Calculated properties

formula, space group, system, functional, remark, isotropic ⁶⁹Ga hyperfine coupling a [MHz], axial ⁶⁹Ga hyperfine coupling b (A∥ = a + 2b) [MHz]
wurtzite gallium(III) nitride, "P6₃mc, no. 186", "Ga-on-N antisite (Ga_N), charge +3, spin 1/2, about Cs symmetry, nucleus: Ga with 4 N at 1.92 to 1.96 Å, 4.63 Å from the atom with the most spin, mean of 2 alike", DD-PBE0 on HSE06 geometries, this charge is never the stable one; the isotropic part lacks core polarization, 24.1, 4.09